With r2SCAN meta-GGA, we obtain for AlLa3O6 [Cmc2_1] an electric field gradient (EFG) V_zz at aluminum nuclei of -1.22 ×10²¹ V/m², an asymmetry parameter of the electric field gradient at Al of 0.65, a size of the Al NMR quadrupolar coupling C_Q of 4.31 MHz and a highest Al NQR frequency of 1.21 MHz.

With r2SCAN meta-GGA, we obtain for AlCdIO6 [P-31c] an electric field gradient (EFG) V_zz at cadmium nuclei of -2.79 ×10²¹ V/m², an asymmetry parameter of the electric field gradient at Cd of 0.00, an electric field gradient (EFG) V_zz at aluminum nuclei of 0.62 ×10²¹ V/m², an asymmetry parameter of the electric field gradient at Al of 0.00, a size of the Al NMR quadrupolar coupling C_Q of 2.20 MHz and a highest Al NQR frequency of 0.659 MHz.

With r2SCAN meta-GGA, we obtain for Zn2Pd5La5 [C2/m] an electric field gradient (EFG) V_zz at zinc nuclei of 8.06 ×10²¹ V/m², an asymmetry parameter of the electric field gradient at Zn of 0.43, a size of the Zn NMR quadrupolar coupling C_Q of 23.8 MHz and a highest Zn NQR frequency of 6.90 MHz.

With r2SCAN meta-GGA, we obtain for Ba3InRh2O9 [P63/mmc] an electric field gradient (EFG) V_zz at indium nuclei of 0.60 ×10²¹ V/m², an asymmetry parameter of the electric field gradient at In of 0.55, a size of the In NMR quadrupolar coupling C_Q of 11.3 MHz, a highest In NQR frequency of 1.83 MHz, an electric field gradient (EFG) V_zz at rhodium nuclei of 0.80 ×10²¹ V/m² and an asymmetry parameter of the electric field gradient at Rh of 0.72.